Calculated properties

Q: What does PBE give for the (11-20) surface plane of theta-tantalum mononitride (10.3 Å thick layer)?
A: The surface energy is 3.1 J/m².

Task: estimate the SevenNet-0 (machine-learned potential) result for Ta2NbC3 (space group P-3m1).
Answer: bulk modulus 305 GPa